First-principles data

At the DFT (r2SCAN) level, Ag6ZnSb (space group P4/mmm) shows a field gradient Vzz (Zn) of -1.48 ×10²¹ V/m², a field gradient's asymmetry (Zn) of 0.00, a quadrupole coupling size (Zn) of 4.37 MHz, a highest NQR line (Zn) of 1.31 MHz, a field gradient Vzz (Sb) of -8.95 ×10²¹ V/m² and a field gradient's asymmetry (Sb) of 0.00.
At the DFT (r2SCAN) level, Ir$_{2}$ScTi$_{2}$ (space group Cmcm) shows a states at the Fermi level of 0.55 per eV per atom.
According to r2SCAN+rVV10, La2ThSe5 (space group Pnma) has a mean Bader basin volume (La) of 21.7 Å³, a mean Bader basin volume (Th) of 21.1 Å³ and a mean Bader basin volume (Se) of 30.5 Å³.
At the DFT (r2SCAN) level, BiRhY (space group Pnma) shows a states at the Fermi level of 0.49 per eV per atom.
According to DFT (r2SCAN), F$_{6}$K$_{2}$Rh (space group P-3m1) has a distance to the next valence band of its spin of 0.00 eV.
According to r2SCAN+rVV10 shifted to the HSE06 gap, C$_{13}$H$_{21}$Cl$_{2}$Ir (space group P-1) has an onset of direct absorption at 1 per μm of 3.86 eV, a computed onset above band gap of 0.01 eV, an onset of direct absorption at 10 per μm of 4.46 eV, a direct absorption at 589 nm of 0.00 per μm and an efficiency of an ideal solar cell 0.5 μm thick by direct absorption of 0.2 %.
According to DFT (r2SCAN), Ni$_{2}$Sn$_{4}$Y$_{3}$ (space group C2/m) has a states at the Fermi level per eV per atom of its element (Y 4d) of 0.62, a states at the Fermi level per eV per atom of its element (Ni 3d) of 0.71, a states at the Fermi level per eV per atom of its element (Sn 5s) of 0.018 and a states at the Fermi level per eV per atom of its element (Sn 5p) of 0.26.
At the DFT (r2SCAN) level, Y3Zr2NbN6 (space group C2/m) shows an interband ε2 (0.5 eV) of 31, an interband ε2 (0.75 eV) of 35, an interband ε2 (1 eV) of 36, an interband ε2 (1.25 eV) of 19, an interband ε2 (1.5 eV) of 10 and an interband ε2 (2 eV) of 3.3.